Calculated properties

4H-Ag (space group P63/mmc), started as P63/mmc
functional: LDA
remark: doubtful
Fermi-surface average of vF: 13.73 10⁵ m/s
total energy with respect to the face-centered cubic phase: 1.42 meV per atom

aluminum antimonide AlSb (space group P4/mmm, #123), in the GaSb lattice
functional: LDA
remark: doubtful
Fermi-surface average of vF: 9.677 10⁵ m/s